Computed values

crystal; symmetry; functional; remark; top zone-centre optical mode [cm^-1]
CdHg7S6Se2; P3m1; MACE-MPA-0 (machine-learned potential); without LO-TO splitting; 263
HfIn5Ru; P4/mmm; PET-OMat-S (machine-learned potential); without LO-TO splitting; 199
Al2In4N3Sb3; P3m1; PET-OMat-S (machine-learned potential); without LO-TO splitting; 618
SSc2Si; R-3m; SevenNet-l3i5 (machine-learned potential); without LO-TO splitting; 336
ScCu5; F-43m; DFT-HSE06; without LO-TO splitting; 326
Mg4NiRhRu2Sb4; I222; PET-OMat-S (machine-learned potential); without LO-TO splitting; 264
CrNbSi6Ta4; P2/m; DFT-PBEsol; without LO-TO splitting; 444
AlIrMgRh; F-43m; SOGGA; without LO-TO splitting; 364
Au6Pt5; Immm; MACE-MPA-0 (machine-learned potential); "doubtful: it relaxed to a cell whose proportions differ from the given one's by over 8%; without LO-TO splitting"; 147
La3RhTe2; I4/mmm; PET-OMat-S (machine-learned potential); without LO-TO splitting; 137
LaSi2SrZn2; P-3m1; SG4; without LO-TO splitting; 322
Co4PtCu; Pmm2; EAM (force field); without LO-TO splitting; 298
Zr4C2TeSe; P-6m2; DFT-PBEsol; without LO-TO splitting; 548
Fe3Pt2Ni; C2/m; EAM (force field); without LO-TO splitting; 261
CoRhSi2Sr2; P-4m2; PET-OMat-S (machine-learned potential); without LO-TO splitting; 386
NiAs-type titanium(II) selenide; P6_3/mmc; DFT-PBEsol; without LO-TO splitting; 273
MgSc2Se6Si; R-3; SevenNet-0 (machine-learned potential); without LO-TO splitting; 294
Co3Ni2; R-3m; EAM (force field); without LO-TO splitting; 302
AlHgInSe2Te2; C2; MACE-MPA-0+D3(BJ) (machine-learned potential); without LO-TO splitting; 322
Pt2SrZn3; P6/mmm; PET-OMat-S (machine-learned potential); without LO-TO splitting; 211
Cu2S2SnTe; Imm2; WC; without LO-TO splitting; 321
Hf2OSn; Cc; MACE-MPA-0 (machine-learned potential); without LO-TO splitting; 467
Au6GaInSc8; C2/m; PET-OMAD-S (machine-learned potential); without LO-TO splitting; 239
Sc2CoIn8; P4/mmm; SG4; without LO-TO splitting; 217
BeHg2SSe2; P3m1; PET-OMat-S (machine-learned potential); without LO-TO splitting; 273
Au2BaSi; P6_3/mmc; DFT-r2SCAN; without LO-TO splitting; 213
FeRh3Al2; P4/mmm; PET-OMat-S (machine-learned potential); without LO-TO splitting; 362
Mo3PtS4Te4; R3m; MACE-MPA-0 (machine-learned potential); without LO-TO splitting; 385
Co3Ni2Pt; P2/m; EAM (force field); without LO-TO splitting; 297
Ga8AsP3Sb4; C2; PET-OMAD-S (machine-learned potential); without LO-TO splitting; 344
Fe2Mn3Pd4; C2/m; PET-OMat-S (machine-learned potential); "not the ground state; without LO-TO splitting"; 243
Fe3NiS6; R-3; PET-OMat-S (machine-learned potential); without LO-TO splitting; 332